- Br₃Cl₃Na₂Te (Cm): HSE06 hybrid DFT calculated lowest direct band-gap energy E_dir 3.248 eV